Calculated properties

H₂O₂-mediated V–O bond scission in the V₂O₅ model cluster VO(OH)₂-OVO(OH)₂ in water without cleavage of the etchant's O–O bond, 3 additional explicit water molecules, 1 M etchant, pathway in which the metal first binds the incoming group
functional: LC-ωPBE-D3(BJ)/SMD//B3LYP-D4
remark: this method missed its lab check; includes the metal's uptake of water; the metal may hold too few waters; forms with a further bridge, which can be much lower, were left out
Gibbs energy of the third intermediate relative to the separated reactants (with the bond whole and a new group other than water on the metal, 25 °C): -6.5 kJ/mol
Gibbs energy of the fourth transition state relative to the separated reactants (V-O breaks, 25 °C): 34.0 kJ/mol

breaking of the Si-O bond of Si(NH₂)(OH)₂-OSiH₃ by a pair of HF in water (silicon oxynitride cluster model), associative mechanism, 3 additional explicit waters, preformed etchant complex at 1 mol/L
functional: r²SCAN-D4/SMD//B3LYP-D4
remark: this method missed its lab check
Gibbs energy of the third intermediate relative to the separated reactants (adduct, 25 °C): -30.7 kJ/mol
Gibbs energy of the fourth transition state relative to the separated reactants (Si-O breaks, 25 °C): -16.8 kJ/mol
Gibbs energy of the product complex relative to the separated reactants (25 °C): -60.4 kJ/mol

cleavage of the Si–N bond of the silicon nitride cluster model Si(NH₂)₂(OH)-NHSiH₃ by H₃PO₄ in aqueous solution, 1 M etchant, 3 more waters treated explicitly, associative channel
functional: ωB97M-V/C-PCM//B3LYP-D4
remark: this method missed its lab check
Gibbs energy of the third intermediate relative to the separated reactants (adduct, 25 °C): -29.1 kJ/mol
Gibbs energy of the fourth transition state relative to the separated reactants (3 H transfers, 25 °C): 20.0 kJ/mol
Gibbs energy of the fourth intermediate relative to the separated reactants (adduct, 25 °C): -37.2 kJ/mol
Gibbs energy of the fifth transition state relative to the separated reactants (Si-N breaks, 25 °C): -9.2 kJ/mol

cleavage of the Si–O bond in the cluster model Si(NH₂)₃–OSiH₃ of silicon oxynitride by HF₂⁻ and NH₄⁺ in water, associative mechanism, 3 additional explicit waters, preformed etchant complex at 1 mol/L
functional: ωB97M-V/SMD//B3LYP-D4
remark: this method missed its lab check
Gibbs energy of the third intermediate relative to the separated reactants (adduct, 25 °C): -38.9 kJ/mol
Gibbs energy of the fourth transition state relative to the separated reactants (Si-O breaks and H transfer, 25 °C): 12.0 kJ/mol
Gibbs energy of the product complex relative to the separated reactants (25 °C): -31.0 kJ/mol

hydrolysis of SiF₃–NHSi(CH₃)₃ (a cluster mimicking SiCN) at the Si–N bond promoted by H₃PO₄(aq), 1 M etchant, 3 more waters treated explicitly, associative channel
functional: ωB97M-V/SMD//B3LYP-D4
remark: this method missed its lab check
Gibbs energy of the third intermediate relative to the separated reactants (adduct, 25 °C): -42.0 kJ/mol
Gibbs energy of the fourth transition state relative to the separated reactants (Si-O breaks and 2 H transfers, 25 °C): 18.3 kJ/mol
Gibbs energy of the fourth intermediate relative to the separated reactants (adduct, 25 °C): -6.4 kJ/mol
Gibbs energy of the fifth transition state relative to the separated reactants (Si-N breaks, 25 °C): 13.1 kJ/mol
Gibbs energy of the product complex relative to the separated reactants (25 °C): -52.7 kJ/mol

Si–N bond cleavage in Si(CH₃)(NH₂)₂-NHSiH₃ (a cluster model of SiCN) by H₂F₃⁻ in aqueous solution, 1 M etchant, 3 more waters treated explicitly, associative channel
functional: ωB97M-V/C-PCM//B3LYP-D4
remark: this method missed its lab check
Gibbs energy of the third intermediate relative to the separated reactants (adduct, 25 °C): -31.8 kJ/mol
Gibbs energy of the fourth intermediate relative to the separated reactants (adduct, 25 °C): -0.2 kJ/mol
Gibbs energy of the fifth transition state relative to the separated reactants (H transfer, 25 °C): -3.1 kJ/mol
Gibbs energy of the fifth intermediate relative to the separated reactants (adduct, 25 °C): -9.2 kJ/mol
Gibbs energy of the sixth transition state relative to the separated reactants (Si-N breaks, 25 °C): -4.0 kJ/mol
Gibbs energy of the product complex relative to the separated reactants (25 °C): -53.7 kJ/mol

cleavage of the Ge–O bond by HCl in water for the Ge(OH)F₂-OSiH₃ cluster model of oxidized SiGe, associative mechanism, 3 additional explicit waters, preformed etchant complex at 1 mol/L
functional: ωB97M-V/SMD//B3LYP-D4
remark: this method missed its lab check
Gibbs energy of the third intermediate relative to the separated reactants (adduct, 25 °C): -7.1 kJ/mol
Gibbs energy of the fourth transition state relative to the separated reactants (Ge-O breaks, 25 °C): 10.8 kJ/mol
Gibbs energy of the product complex relative to the separated reactants (25 °C): -1.7 kJ/mol

acid hydrolytic scission of the B–N bond in B(NH₂)₂–NHB(NH₂)₂ by H₃O⁺ in water (boron nitride cluster model), 1 M etchant, 3 more waters treated explicitly, associative channel
functional: ωB97M-V/C-PCM//B3LYP-D4
remark: this method missed its lab check
Gibbs energy of the third intermediate relative to the separated reactants (adduct, 25 °C): -70.7 kJ/mol
Gibbs energy of the fourth intermediate relative to the separated reactants (adduct, 25 °C): -15.3 kJ/mol
Gibbs energy of the fifth intermediate relative to the separated reactants (adduct, 25 °C): -45.1 kJ/mol
Gibbs energy of the sixth transition state relative to the separated reactants (B-N breaks, 25 °C): -15.6 kJ/mol
Gibbs energy of the product complex relative to the separated reactants (25 °C): -46.8 kJ/mol

oxidation of the Si-H bond of SiH(NH₂)₂-H by the HO₂⁻ anion in aqueous solution, SiH(NH₂)₂-H modelling H-rich nitride or polysilazane, 3 extra explicit H2O, [etchant] = 1 M, multistep oxidation pathway
functional: ωB97M-V/C-PCM//B3LYP-D4
remark: this method missed its lab check
Gibbs energy of the third intermediate relative to the separated reactants (adduct, 25 °C): -11.3 kJ/mol
Gibbs energy of the product complex relative to the separated reactants (25 °C): -436.1 kJ/mol

aqueous-phase reaction of OH⁻ with Ge(OH)₂F-GeH₃ (Ge cluster model) that breaks the Ge-Ge bond, 1 M etchant, 3 more waters treated explicitly, associative channel
functional: PBE0-D3(BJ)/SMD//B3LYP-D4
remark: this method missed its lab check
Gibbs energy of the third intermediate relative to the separated reactants (with the bond broken and a new group on the center, 25 °C): 64.5 kJ/mol
Gibbs energy of the fourth transition state relative to the separated reactants (H transfer, 25 °C): 63.2 kJ/mol
Gibbs energy of the product complex relative to the separated reactants (25 °C): -18.2 kJ/mol

aqueous Si(OSiH₃)₃-OH + NH₃ reaction (Si–O cleavage, SiO₂ cluster model), 1 M etchant, 3 more waters treated explicitly, associative channel
functional: LC-ωPBE-D3(BJ)/SMD//B3LYP-D4
remark: this method missed its lab check; a structure keeps a stray imaginary mode
Gibbs energy of the third intermediate relative to the separated reactants (adduct, 25 °C): 98.7 kJ/mol

the aqueous cleavage of the Si-N bond of Si(NH2)2F-NHSiH3 (a cluster model of silicon nitride) by H3PO4, 6 further explicit waters, etchant at 1 mol/L, associative path
functional: PBE0-D3(BJ)/SMD//B3LYP-D4
remark: this method missed its lab check
Gibbs energy of the third intermediate relative to the separated reactants (adduct, 25 °C): -39.1 kJ/mol
Gibbs energy of the fourth transition state relative to the separated reactants (H transfer, 25 °C): -46.4 kJ/mol
Gibbs energy of the fourth intermediate relative to the separated reactants (adduct, 25 °C): -59.1 kJ/mol
Gibbs energy of the fifth intermediate relative to the separated reactants (adduct, 25 °C): -91.5 kJ/mol
Gibbs energy of the sixth transition state relative to the separated reactants (Si-N breaks, 25 °C): -58.8 kJ/mol
Gibbs energy of the product complex relative to the separated reactants (25 °C): -83.1 kJ/mol

H₂O₂-mediated W–O bond scission in the WO₃ model cluster WO₂(OH)-OWO₂OH in water without cleavage of the etchant's O–O bond, 3 additional explicit water molecules, 1 M etchant, pathway in which the metal first binds the incoming group
functional: ωB97M-V/SMD//B3LYP-D4
remark: this method missed its lab check; includes the metal's uptake of water; the metal may hold too few waters; forms with a further bridge, which can be much lower, were left out
Gibbs energy of the third intermediate relative to the separated reactants (with the bond whole and a new group other than water on the metal, 25 °C): -54.4 kJ/mol
Gibbs energy of the fourth transition state relative to the separated reactants (H transfer, 25 °C): 4.0 kJ/mol
Gibbs energy of the fourth intermediate relative to the separated reactants (with the bond whole and a new group other than water on the metal, 25 °C): -34.9 kJ/mol
Gibbs energy of the fifth transition state relative to the separated reactants (W-O breaks, 25 °C): -12.0 kJ/mol
Gibbs energy of the product complex relative to the separated reactants (25 °C): -22.0 kJ/mol

F⁻/NH₄⁺ attack on the Si–O bond of Si(NH₂)₃–OSiH₃ (SiON cluster model) in water, associative mechanism, 3 additional explicit waters, preformed etchant complex at 1 mol/L
functional: ωB97M-V/C-PCM//B3LYP-D4
remark: this method missed its lab check
Gibbs energy of the third intermediate relative to the separated reactants (adduct, 25 °C): -22.8 kJ/mol
Gibbs energy of the fourth transition state relative to the separated reactants (Si-O breaks, 25 °C): 40.3 kJ/mol
Gibbs energy of the product complex relative to the separated reactants (25 °C): -0.5 kJ/mol